Simulation summary

We ran r2SCAN meta-GGA on tetragonal MgRuVO$_6$ in P$\bar{4}$2$_1$m and found that its calculated band-gap energy is 0.3 eV.
We ran HSE06 hybrid DFT on Pb2PtI6 in C2/m and found that its calculated band-gap energy is 2.2 eV.